Q: What does DFT (PBEsol) give for BeCN2 [I-4m2, no. 119]?
A: The shear modulus (Hill average) is 35.63 GPa, the Young's modulus (Hill average) is 97.53 GPa, the elastic constant C11 is 212.7 GPa, the elastic constant C12 is 8.85 GPa and the elastic constant C13 is 84.82 GPa.

Task: estimate the DFT (r2SCAN) result for AgLuFr2Br6 [Fm-3m, no. 225] (-1.5% uniaxial strain along [110]).
Answer: lowest optical phonon at the zone centre (negative if imaginary) 23.94 cm⁻¹, mean electronic relative permittivity 3.447 and long-wavelength refractive index (mean over directions) 1.857